DFT results

formula	case	method	mean bond length from In to the ligand's phosphoryl O [Å]	mean bond length from In to hydroxide [Å]	mean bond length from In to water [Å]	number of hydrogen bonds donated to the outer waters	number of hydrogen bonds accepted from the outer waters
[In(C2H5O7P2)(OH)(H2O)3]− in water	octahedral, singlet, ligand bound by 2 phosphoryl O, protonated at alcohol O and phosphoryl O; ligand, in any protonation state: 1-hydroxyethane-1,1-diphosphonate	B3LYP-D4/C-PCM with 12 explicit outer waters	2.179	2.106	2.240	5	8